Computed values

crystal; system; functional; remark; result
low-density amorphous structure of InGaZnO₄ at 5.53 grams per cubic centimetre; "O atom (bonded to 2 In and 1 Ga; 3.12 Å from the defect) at interstitial H (charge -1; as a hydroxyl; nearest metals Ga at 2.6 Å, Ga at 2.7 Å, Zn at 2.8 Å, In at 2.9 Å and In at 3.0 Å)"; r²SCAN; "such values missed their lab check; a learned potential made the glass; metals trap two of the electrons, and in HSE06 such forms are almost never as stable as charge +1; includes a lasting rearrangement of the glass"; "oxygen-17 quadrupolar coupling C_Q 3.69 MHz; quadrupole asymmetry parameter η 0.65"
a-In–Ga–Zn–O with cation ratio In:Ga:Zn = 1:2:1; "O atom (bonded to 1 Ga and 2 Zn; 3.29 Å from the defect) at an O vacancy holding one H (charge +1; as H on metal; the missing O was bonded to 1 In, 2 Ga and 1 Zn; nearest metals Zn at 1.9 Å, In at 2.0 Å, Ga at 2.4 Å, Ga at 2.9 Å and Ga at 3.2 Å)"; LAK on r2SCAN geometries; "such values missed their lab check; a learned potential made the glass; includes a lasting rearrangement of the glass"; oxygen-17 quadrupolar coupling C_Q 4.13 MHz
a-In–Ga–Zn–O with cation ratio In:Ga:Zn = 5:1:3; "O atom (bonded to 4 In; 2.87 Å from the defect) at interstitial H (charge -1; as a hydroxyl; nearest metals Zn at 2.4 Å, In at 2.6 Å, In at 2.7 Å, In at 2.7 Å and In at 2.8 Å)"; HSE06 on r2SCAN geometries; "such values missed their lab check; a learned potential made the glass; it may ionize in a larger cell; metals trap two of the electrons, and in HSE06 such forms are almost never as stable as charge +1"; oxygen-17 quadrupolar coupling C_Q -2.95 MHz
a-In–Ga–Zn–O with cation ratio In:Ga:Zn = 2:1:2; "O atom (bonded to 3 In and 1 Zn; 2.73 Å from the defect) at an O vacancy holding one H (charge +1; as H on metal; the missing O was bonded to 1 In, 1 Ga and 1 Zn; nearest metals Ga at 1.8 Å, Zn at 1.9 Å, In at 2.2 Å, In at 3.5 Å and Ga at 3.5 Å)"; HSE06 on r2SCAN geometries; "such values missed their lab check; a learned potential made the glass; the sign means little, as η is near 1"; oxygen-17 quadrupolar coupling C_Q -2.16 MHz
amorphous Ga2O3; "O atom (bonded to 3 Ga; 3.81 Å from the defect) at interstitial H (charge +1; as a hydroxyl; nearest metals Ga at 2.4 Å, Ga at 2.5 Å, Ga at 2.7 Å, Ga at 3.1 Å and Ga at 3.3 Å)"; HSE06 on r2SCAN geometries; "such values missed their lab check; a learned potential made the glass; includes a lasting rearrangement of the glass"; oxygen-17 quadrupolar coupling C_Q 5.11 MHz
a-In–Ga–Zn–O with cation ratio In:Ga:Zn = 1:1:2; "O atom (bonded to 2 In and 2 Zn; 3.11 Å from the defect) at interstitial H (charge +1; as a hydroxyl; nearest metals Zn at 2.5 Å, Zn at 2.6 Å, In at 2.8 Å, Zn at 2.8 Å and Zn at 2.9 Å)"; LAK on r2SCAN geometries; "such values missed their lab check; a learned potential made the glass"; oxygen-17 quadrupolar coupling C_Q -2.31 MHz
amorphous In-Ga-Zn oxide (In:Ga:Zn = 2:1:1); "O atom (bonded to 3 In and 1 Ga; 2.48 Å from the defect) at an O vacancy holding two H (charge +2; as one H on metal and a hydroxyl; the missing O was bonded to 3 In; nearest metals In at 1.9 Å, In at 2.1 Å, In at 2.3 Å, In at 3.1 Å and Ga at 3.3 Å)"; r²SCAN; "such values missed their lab check; a learned potential made the glass; the sign means little, as η is near 1"; "oxygen-17 quadrupolar coupling C_Q 1.60 MHz; quadrupole asymmetry parameter η 0.97"
a-In–Ga–Zn–O with cation ratio In:Ga:Zn = 1:3:2; "O atom (neighbours Ga at 1.96 Å (which has 5 O), Zn at 1.97 Å (4 O), Zn at 1.98 Å (5 O), Zn at 2.06 Å (4 O); 3.55 Å from the defect) at an O vacancy (charge 0; the missing O was bonded to 1 In, 1 Ga and 2 Zn; nearest metals Ga at 1.4 Å, Zn at 1.4 Å, In at 2.5 Å, Zn at 2.7 Å and Zn at 3.4 Å)"; HSE06 on r2SCAN geometries; "such values missed their lab check; a learned potential made the glass"; "oxygen-17 quadrupolar coupling C_Q 2.97 MHz; quadrupole asymmetry parameter η 0.16"
amorphous In-Zn oxide (In:Zn = 2:1); "O atom (bonded to 3 In and 1 Zn; 3.05 Å from the defect) at an O vacancy holding one H (charge -1; as H on metal; the missing O was bonded to 3 In and 1 Zn; nearest metals Zn at 1.8 Å, In at 1.8 Å, In at 2.2 Å, Zn at 2.9 Å and In at 3.2 Å)"; LAK on r2SCAN geometries; "such values missed their lab check; a learned potential made the glass; it may ionize in a larger cell; metals trap two of the electrons, and in HSE06 such forms are almost never as stable as charge +1; the sign means little, as η is near 1"; oxygen-17 quadrupolar coupling C_Q -1.85 MHz
amorphous In2O3; "O atom (bonded to 3 In; 3.14 Å from the defect) at interstitial H (charge -1; as a hydroxyl; nearest metals In at 2.7 Å, In at 2.9 Å, In at 2.9 Å, In at 3.0 Å and In at 3.2 Å)"; LAK on r2SCAN geometries; "such values missed their lab check; a learned potential made the glass; the structure isn't a minimum in HSE06; it may ionize in a larger cell; metals trap two of the electrons, and in HSE06 such forms are almost never as stable as charge +1; includes a lasting rearrangement of the glass"; oxygen-17 quadrupolar coupling C_Q 3.68 MHz
amorphous In-Ga-Zn oxide (In:Ga:Zn = 4:2:3); "O atom (bonded to 3 In and 1 Zn; 3.32 Å from the defect) at an O vacancy (charge +2; the missing O was bonded to 2 In, 1 Ga and 1 Zn; nearest metals Zn at 2.0 Å, In at 2.2 Å, Ga at 2.3 Å, In at 2.6 Å and Zn at 3.1 Å)"; LAK on r2SCAN geometries; "such values missed their lab check; a learned potential made the glass"; oxygen-17 quadrupolar coupling C_Q 3.33 MHz